First-principles data

r²SCAN predicts that VB2 (I41/amd) has a magnetic moment of 0.00 μB/atom.
r²SCANh predicts that Cu6Cd6Al6GeS17 (Cm) has a magnetic moment of 0.00 μB/atom.